gaseous BCl2(NEt2)⁺, doublet, cation of: dichloro(diethylamino)borane by ωB97X-D3(BJ) -> q_Hirshfeld(B) 0.23 e, Hirshfeld charge q(Cl) per atom 0.05 e, net charge on the diethylamido moiety from Hirshfeld population analysis 0.66 e, Hirshfeld atomic spin population of boron 0.04, Hirshfeld spin population on each Cl atom 0.03, Hirshfeld spin population ρs(NEt₂) 0.90
gaseous BHFCl⁻, doublet, anion of: chlorofluoroborane by ωB97X-D3(BJ) (remark: the ion is at best metastable) -> q_Hirshfeld(B) -0.22 e, q_Hirshfeld(H) -0.14 e, q_Hirshfeld(F) -0.27 e, q_Hirshfeld(Cl) -0.36 e, Hirshfeld atomic spin population of boron 0.74, Hirshfeld atomic spin population of hydrogen 0.07
gaseous BH(NH2)⁻, singlet, anion of: amidohydridoboron by ωB97X-D3(BJ) (remark: more diffuse functions might bind the anion more; the ion is at best metastable) -> q_Hirshfeld(B) -0.61 e, Hirshfeld charge of the lone H atom attached to the central B atom -0.16 e, Hirshfeld partial charge on the amido ligand -0.22 e
gaseous BH2(OtBu), name: (tert-butoxy)borane by ωB97X-D3(BJ) -> q_Hirshfeld(B) 0.17 e, Hirshfeld charge on each terminal H atom bonded to the central B -0.07 e, net Hirshfeld charge on the OtBu ligand -0.03 e
gaseous B(OH)2⁺, singlet, cation of: dihydroxoboron by ωB97X-D3(BJ) -> q_Hirshfeld(B) 0.67 e, Hirshfeld q(OH) per ligand 0.17 e
gaseous BF(OH)⁺, singlet, cation of: fluoro(hydroxo)boron by ωB97X-D3(BJ) -> q_Hirshfeld(B) 0.76 e, q_Hirshfeld(F) 0.03 e, charge on the hydroxy group from Hirshfeld population analysis 0.21 e
gaseous B(CF3)⁻, doublet, anion of: (trifluoromethyl)boron by ωB97X-D3(BJ) -> q_Hirshfeld(B) -0.56 e, Hirshfeld (stockholder) charge of the trifluoromethyl moiety -0.44 e, Hirshfeld atomic spin population of boron 0.77, Hirshfeld spin population on the CF3 ligand 0.23
gaseous B(CF3)2⁻, triplet, anion of: bis(trifluoromethyl)boron by ωB97X-D3(BJ) (remark: a ground state's spin is unsure) -> q_Hirshfeld(B) -0.25 e, Hirshfeld charge on each trifluoromethyl ligand -0.37 e, Hirshfeld atomic spin population of boron 1.41, Hirshfeld spin population on each trifluoromethyl ligand 0.30
gaseous BMe(OMe)⁻, singlet, anion of: methoxo(methyl)boron by ωB97X-D3(BJ) -> q_Hirshfeld(B) -0.37 e, Hirshfeld (stockholder) charge of the coordinated methyl group -0.30 e, Hirshfeld charge on the methoxy ligand -0.34 e
gaseous BF3(OH2)⁻, doublet, in loosely held pieces, anion of: aquatrifluoroboron by ωB97X-D3(BJ) -> q_Hirshfeld(B) 0.16 e, algebraically smallest Hirshfeld charge of an individual fluorine atom -0.30 e, highest Hirshfeld charge on any F atom -0.29 e, Hirshfeld atomic spin population of boron 0.02, Hirshfeld spin population on each F atom 0.00
gaseous BH3(CO)⁻, doublet, anion of: carbonyltrihydridoboron by ωB97X-D3(BJ) -> q_Hirshfeld(B) -0.20 e, algebraically smallest Hirshfeld charge of an individual hydrogen atom -0.14 e, highest Hirshfeld charge on any H atom -0.13 e, q_Hirshfeld(CO) -0.41 e, Hirshfeld atomic spin population of boron 0.14, minimum Hirshfeld atomic spin population ρs(H) 0.00
gaseous BCl3(NCMe)⁺, doublet, cation of: (acetonitrile)trichloroboron by ωB97X-D3(BJ) -> q_Hirshfeld(B) 0.15 e, algebraically smallest Hirshfeld charge of an individual chlorine atom -0.02 e, highest Hirshfeld charge on any Cl atom 0.17 e, Hirshfeld charge on the acetonitrile ligand 0.53 e, Hirshfeld atomic spin population of boron 0.02, minimum Hirshfeld atomic spin population ρs(Cl) 0.00
gaseous BCl(OMe)⁻, singlet, anion of: chloro(methoxo)boron by ωB97X-D3(BJ) -> q_Hirshfeld(B) -0.33 e, q_Hirshfeld(Cl) -0.39 e, Hirshfeld charge on the methoxy ligand -0.29 e
gaseous BF(OH), name: fluoro(hydroxo)boron by ωB97X-D3(BJ) -> q_Hirshfeld(B) 0.20 e, q_Hirshfeld(F) -0.14 e, charge on the hydroxy group from Hirshfeld population analysis -0.06 e, Hirshfeld atomic spin population of boron 0.80, Hirshfeld atomic spin population of fluorine 0.09, Hirshfeld spin population on the hydroxo ligand 0.12
gaseous BCl2(NMe2), name: dichloro(dimethylamino)borane by ωB97X-D3(BJ) -> q_Hirshfeld(B) 0.17 e, Hirshfeld charge q(Cl) per atom -0.09 e, Hirshfeld group charge q(NMe₂) 0.01 e
gaseous BHF⁺, singlet, cation of: fluorohydridoboron by ωB97X-D3(BJ) -> q_Hirshfeld(B) 0.80 e, q_Hirshfeld(H) 0.13 e, q_Hirshfeld(F) 0.08 e
gaseous BCl3(thf)⁻, doublet, rearranged, anion of: trichloro(tetrahydrofuran)boron by ωB97X-D3(BJ) -> q_Hirshfeld(B) 0.10 e, algebraically smallest Hirshfeld charge of an individual chlorine atom -0.28 e, highest Hirshfeld charge on any Cl atom -0.26 e, Hirshfeld atomic spin population of boron 0.00, Hirshfeld spin population on each Cl atom 0.00
gaseous BH(OEt), name: ethoxohydridoboron by ωB97X-D3(BJ) -> q_Hirshfeld(B) 0.10 e, Hirshfeld charge of the lone H atom attached to the central B atom -0.05 e, q_Hirshfeld(OEt) -0.05 e, Hirshfeld atomic spin population of boron 0.77, Hirshfeld spin population on the terminal H atom bonded to the central B 0.09, sum of Hirshfeld atomic spin populations over the ethoxide ligand 0.14
gaseous BCl2I⁺, doublet, cation of: dichloroiodoborane by ωB97X-D3(BJ) -> q_Hirshfeld(B) 0.18 e, Hirshfeld charge q(Cl) per atom 0.10 e, q_Hirshfeld(I) 0.62 e, Hirshfeld atomic spin population of boron 0.01, Hirshfeld spin population on each Cl atom 0.03, Hirshfeld atomic spin population of iodine 0.93
gaseous BMe(OH), name: hydroxo(methyl)boron by ωB97X-D3(BJ) -> q_Hirshfeld(B) 0.11 e, Hirshfeld (stockholder) charge of the coordinated methyl group -0.05 e, charge on the hydroxy group from Hirshfeld population analysis -0.06 e, Hirshfeld atomic spin population of boron 0.75, net Hirshfeld spin population (α − β) on Me 0.13, Hirshfeld spin population on the hydroxo ligand 0.12
gaseous B(NMe2)2⁺, singlet, cation of: bis(dimethylamido)boron by ωB97X-D3(BJ) -> q_Hirshfeld(B) 0.38 e, Hirshfeld partial charge on each N(CH3)2 ligand 0.31 e
gaseous BBrI⁺, singlet, cation of: bromoiodoboron by ωB97X-D3(BJ) -> q_Hirshfeld(B) 0.26 e, q_Hirshfeld(Br) 0.32 e, q_Hirshfeld(I) 0.42 e
gaseous BH2(NMe2), name: (dimethylamino)borane by ωB97X-D3(BJ) -> q_Hirshfeld(B) 0.11 e, Hirshfeld charge on each terminal H atom bonded to the central B -0.07 e, Hirshfeld group charge q(NMe₂) 0.02 e
gaseous BMe(OtBu)⁺, singlet, cation of: (tert-butoxo)(methyl)boron by ωB97X-D3(BJ) -> q_Hirshfeld(B) 0.48 e, Hirshfeld (stockholder) charge of the coordinated methyl group 0.18 e, net Hirshfeld charge on the OtBu ligand 0.34 e